Within HSE06, Na2MgTe2 (P-3m1) is found to have a calculated smallest valence-to-conduction band separation at the same k-point of 2.37 eV. silicon diphosphate (R-3) was studied in G0W0@r2SCAN, where its minimum direct gap from r²SCAN-based G₀W₀ equals 10.57 eV and its offset of the smallest direct gap above the band gap in G0W0 starting from r2SCAN equals 0.55 eV. Within r2SCAN, Lu2MgGa2 (P4/mbm) is found to have a total magnetic moment per atom of 0.00 μ_B/atom. Within r2SCAN+U, PbMnF6 (R-3) is found to have a formation energy from the elements of -2.59 eV per atom. Within PBE, manganous sulfide (P4/nmm) is found to have a total magnetic moment per atom of 0.00 μ_B/atom. Within r2SCAN+rVV10, Na2GeS3 (Cc) is found to have a bulk modulus B of 30 GPa. VOF (Pnma) was studied in r2SCAN, where its total magnetic moment per atom equals 0.67 μ_B/atom. CoCrN2 (Pna21) was studied in r2SCAN, where its theoretical density equals 5.43 g/cc, its signed distance to the hull of all other phases (positive above) equals 142 meV/atom, its energy of cohesion equals 4.74 eV per atom and its DOS at E_F equals 0.12 per eV per atom. Within PBE, VOsSi (P6_3/mmc) is found to have a volume per atom of 13.4 Å3/atom. CaSb2O4 (P4/mmm) was studied in HSE06, where its calculated smallest valence-to-conduction band separation at the same k-point equals 2.51 eV. Within HSE06, NaLuO2 (C2/c) is found to have a calculated smallest valence-to-conduction band separation at the same k-point of 5.72 eV. Au2TcI6 (R-3) was studied in r2SCAN+rVV10, where its volume per atom equals 32.8 Å3/atom. Within r2SCAN, LaHSe (P6_3/mmc) is found to have a volume per atom of 19.8 Å3/atom. Within HSE06, Ra2LaBiO6 (C2/m) is found to have a total magnetic moment per atom of 0.00 μ_B/atom. VCo3 (P63/mmc) was studied in r2SCAN, where its formation energy from the elements equals -0.04 eV per atom. Within r2SCAN, Zr3Ti2Sb3As (P6_3/mcm) is found to have a volume per atom of 20.1 Å3/atom.